DFT results

| Compound | Symmetry | Functional | net spin moment [Bohr magnetons per atom] |
|---|---|---|---|
| rhombohedral Nb7Cu intermetallic | R-3m, No. 166 | r2SCAN | 0.00 |